Simulation summary

Crystal; System; Functional; Ir 4f7/2 BE (vs. EF, one-point calibration to experiment) [eV]; EB(Ir 4f7/2) − EB(substrate Ir 4f7/2) [eV]
Ir(111), with a quarter layer of O in fcc hollows (2×2); "surface Ir atom (bonded to 9 Ir, and to Cl of the adsorbate; 1.2 Å below the adsorbate-free surface's top heavy atom) beside adsorbed atomic Cl, coverage 0.98 per nm²"; PBEsol ΔSCF on r2SCAN+rVV10 geometries; 60.60; -0.21